{"formula": "Zn2Al2InScO8", "sg": "Pm", "xc": "WC", "energy of mixing from InAlZnO4 and ScAlZnO4 in the R3m structure [meV/atom]": 13.24}